Calculated properties

amorphous InGaZnO₄, O atom (neighbours Ga at 1.86 Å (which has 4 O), Zn at 2.03 Å (5 O), In at 2.20 Å (6 O), In at 2.31 Å (6 O); 3.73 Å from the defect) at an O vacancy holding one H (charge +1; as H on metal; the missing O was bonded to 1 In, 2 Ga and 1 Zn; nearest metals Zn at 2.0 Å, Ga at 2.2 Å, In at 2.3 Å, Zn at 3.3 Å and Ga at 3.4 Å); r²SCAN (remark: not checked against measurements; a learned potential made the glass; includes a lasting rearrangement of the glass; without the cell's charged background, about 0.2 eV higher per unit of positive charge; with the core hole its sign may differ); O 1s binding energy shift in the initial-state approximation, relative to the O mean in the pristine film 0.17 eV; initial-state contribution to the O 1s binding energy shift, referenced to the same atom with no defect present -0.46 eV